First-principles data

RuCoCu2Al5 (space group Imm2), (010) surface, 6.2 Å film by MS-PBEl -> calculated E_gap 0.00 eV
Cs2GeSeTe (space group P21/m, #11), (010) surface, 6.6 Å thick film by HSE06 hybrid DFT -> calculated E_gap 2.27 eV
SrCuAs (space group P63/mmc, #194), (11-20) surface, 8.4 Å thick film by WC -> calculated E_gap 0.70 eV
ordered Mg0.2Cd0.4Hg0.4Te (space group Imm2, #44), (010) surface, 9.2 Å thick film by DFT (PBEsol) -> calculated E_gap 1.13 eV
Ta7Se12 (space group C2/m, #12), isolated sheet, 1 ML by HISS -> calculated E_gap 0.00 eV
FeCo4Pt (space group P6/mmm, #191), (10-10) surface, 10.4 Å thick film by HSE06 hybrid DFT -> calculated E_gap 0.00 eV
V3Rh7 (space group C2/m) by HSE06 hybrid DFT -> calculated E_gap 0.00 eV
FeCuAl (space group P4/nmm, #129) by rVV10 -> calculated E_gap 0.00 eV